Simulation summary

HSE06 on r2SCAN geometries run on low-density a-InGaZnO4 (ρ = 5.53 g/cm³), O atom (bonded to 3 In and 1 Ga at 1.84 to 2.35 Å), defect-free, quenched sample 3 (remark: such values missed their lab check; a learned potential made the glass) finished: electric quadrupole coupling constant C_Q of the O-17 nucleus = -3.61 MHz